Cs2LaAgI6 (cesium lanthanum silver iodide) in #164 by MACE-MPA-0 (machine-learned potential) (remark: without LO-TO splitting) -> highest Γ-point phonon frequency 138 cm^-1